Calculated properties

- wurtzite gallium nitride, defect pair of Li substituting for Ga and Si substituting for Ga (Li$_{Ga}$–Si$_{Ga}$), charge -1, atom: Si with 4 N at 1.72 to 1.80 Å, part of the defect: r²SCAN QTAIM atomic charge of Si in the ground state 3.04 e
- amorphous In$_2$O$_3$, hydroxyl's O at interstitial H (charge +1): HSE06 ΔSCF on r2SCAN geometries (remark: a learned potential made the glass; without the cell's charged background, about 0.2 eV higher per unit of positive charge; some sites aren't minima in HSE06; some sites include a lasting rearrangement of the glass) O 1s BE shift vs. the defect-free film's O mean (average of 29 sites) 1.63 eV, O 1s core-level binding energy shift relative to the O average in the defect-free film (minimum over 29 sites) 0.88 eV, XPS binding-energy shift of O 1s from the oxygen average in the defect-free film (highest value among 29 sites) 2.40 eV, mean O 1s binding energy of the 6 sites bound to 2 In minus that of all O atoms in the defect-free film 1.35 eV, mean O 1s binding energy of the 22 sites bound to 3 In minus that of all O atoms in the defect-free film 1.71 eV
- gallium antimonide [F$\bar{4}$3m, no. 216], B substituting for Ga at the Ga core of a 30° Shockley partial, Burgers vector 1/6⟨112⟩, line along ⟨110⟩, glide plane (111), core structure: glide set, with its core atoms paired along the line, one defect per 17.3 Å of line: HSE06 on r2SCAN geometries (remark: the same calculation in r2SCAN missed its lab check in Si; an electronic state is unsure) segregation energy to the dislocation for charge state 0, sign chosen so that positive means attraction 0.36 eV
- Ga-Zn-O in the amorphous phase (Ga:Zn at. ratio 2:1), O atom (bonded to 2 Ga and 1 Zn; 2.76 Å from the defect) at an O vacancy (charge 0; the missing O was bonded to 3 Ga; nearest metals Ga at 1.4 Å, Ga at 2.2 Å, Ga at 2.8 Å, Zn at 3.3 Å and Ga at 3.3 Å): r²SCAN (remark: not checked against measurements; a learned potential made the glass; with the core hole its sign may differ) initial-state O 1s core-level binding energy shift relative to the O average in the defect-free film 0.03 eV, defect-induced initial-state shift in the O 1s binding energy of the same atom 0.30 eV